Within BLYP, the (110) surface of W3MoCr2 in P4/mmm (4.3 Å film) is found to have a DOS near E_F (about ±0.2 eV) of 1.200 states/eV per atom. Within PBEsol, Sc2TiRh3 in P4/mmm is found to have a DOS near E_F (about ±0.2 eV) of 0.710 states/eV per atom. The (11-20) surface plane of ScZrN2 in R-3m (8.0 Å film) was studied in WC (remark: doubtful), where its DOS near E_F (about ±0.2 eV) equals 0.278 states/eV per atom. Within r²SCAN+rVV10, the (100) surface plane of Co4Cu in I4/m (8.2 Å film) is found to have a DOS near E_F (about ±0.2 eV) of 0.767 states/eV per atom, a spin polarization near E_F of -60.15 % and a maximum local spin moment of 2.109 μ_B. Within TM, the (10-10) surface plane of PtCu2 in P-3m1 (6.9 Å film) is found to have a DOS near E_F (about ±0.2 eV) of 0.582 states/eV per atom. The (100) surface plane of Ba2SrAg in Pnma (8.5 Å film) was studied in HSE06, where its DOS near E_F (about ±0.2 eV) equals 1.026 states/eV per atom. The (100) surface plane of Ba8Ca in I4/mmm (19.1 Å film) was studied in r²SCAN+rVV10, where its DOS near E_F (about ±0.2 eV) equals 1.715 states/eV per atom. IrRh4Al5 in P4/mmm was studied in PBEsol, where its DOS near E_F (about ±0.2 eV) equals 0.246 states/eV per atom, its Hill-averaged shear modulus G_H equals 110.0 GPa, its E_VRH equals 282.7 GPa, its single-crystal elastic constant C11 equals 346.5 GPa, its single-crystal elastic constant C12 equals 156.6 GPa and its single-crystal elastic constant C13 equals 157.2 GPa.